Computed values

GaSi$_3$C$_3$N (space group Pm) by r2SCAN => occupation n_4s per Ga atom 0.7, band center ε_4s − E$_{VBM}$ of occupied Ga states -6.67 eV, occupation n_4p per Ga atom 1.1, band center ε_4p − E$_{VBM}$ of occupied Ga states -3.74 eV, occupation n_3p per Si atom 1.6, band center ε_3p − E$_{VBM}$ of occupied Si states -4.89 eV
La$_2$Fe$_3$Ni (space group R$\bar{3}$m) by r2SCAN => occupation n_3d per Fe atom 6.7, occupied Fe 3d band center relative to the Fermi level -2.40 eV
Zr$_3$MnN (space group Cmcm) by r2SCAN => occupation n_4d per Zr atom 2.9, occupied Zr 4d band center relative to the Fermi level -1.97 eV, occupation n_3d per Mn atom 5.5, occupied Mn 3d band center relative to the Fermi level -2.85 eV, occupation n_2p per N atom 4.1, occupied N 2p band center relative to the Fermi level -4.82 eV
phosphophyllite (Zn$_2$Fe(PO$_4$)$_2$·4H$_2$O) by r²SCAN+U => occupation n_3d per Zn atom 9.9, band center ε_3d − E$_{VBM}$ of occupied Zn states -5.55 eV, occupation n_3d per Fe atom 6.2, band center ε_3d − E$_{VBM}$ of occupied Fe states -3.04 eV, occupation n_1s per H atom 0.4, band center ε_1s − E$_{VBM}$ of occupied H states -8.70 eV
Hf$_2$CoSi$_2$ (space group C2/m) by r2SCAN => occupation n_5d per Hf atom 3.2, occupied Hf 5d band center relative to the Fermi level -2.68 eV, occupation n_3d per Co atom 8.0, occupied Co 3d band center relative to the Fermi level -2.32 eV, occupation n_3p per Si atom 3.0, occupied Si 3p band center relative to the Fermi level -3.89 eV
Tl$_2$ReF$_6$ (space group P$\bar{3}$m1) by r2SCAN => occupation n_6s per Tl atom 1.9, band center ε_6s − E$_{VBM}$ of occupied Tl states -3.59 eV, occupation n_6p per Tl atom 0.4, band center ε_6p − E$_{VBM}$ of occupied Tl states -5.38 eV, occupation n_5d per Re atom 4.4, band center ε_5d − E$_{VBM}$ of occupied Re states -3.41 eV
C$_4$H$_{10}$CaN$_2$O$_5$ (space group P$\bar{1}$) by r²SCAN+rVV10 => occupation n_1s per H atom 0.5, band center ε_1s − E$_{VBM}$ of occupied H states -5.46 eV
CaZn$_2$IrO$_6$ (space group C2/c) by r2SCAN => occupation n_3d per Zn atom 9.9, band center ε_3d − E$_{VBM}$ of occupied Zn states -5.29 eV, occupation n_5d per Ir atom 6.1, band center ε_5d − E$_{VBM}$ of occupied Ir states -5.07 eV, occupation n_2p per O atom 5.1, band center ε_2p − E$_{VBM}$ of occupied O states -3.35 eV